F/Si(100)-(2×1) (two F per dimer, one on each atom), one impact of a neutral 50 eV Ar atom, incident along the surface normal, on a trajectory passing 1.28 Å from the F atom 1.5 Å above the top and 1.26 Å from the Si atom at the top, substrate at 0 K
functional: r2SCAN+rVV10 on r2SCAN geometries
remark: not checked against measurements; not converged with the k-mesh; one trajectory, not a mean
permanent energy change of the relaxed substrate and any sputtered or scattered species at rest, referenced to the unbombarded substrate and free projectile: 10.13 eV

amorphous InGaZnO4 with 6.9 OH per nm², band of the Ga-O stretch of OH bonded to Ga (the lower in wavenumber of 2 such; one mode per cell) at the reacting site before the step O-H* + O-ZnEt* → (O)2Zn* + C2H6 (earlier: ZnEt2 binds at O-H and loses Et as C2H6), 1.2 nm² cell
functional: rev-vdW-DF2
remark: such values missed their lab check in r2SCAN+rVV10; one small patch, and a learned potential made the glass
ω_harm: 587 cm⁻¹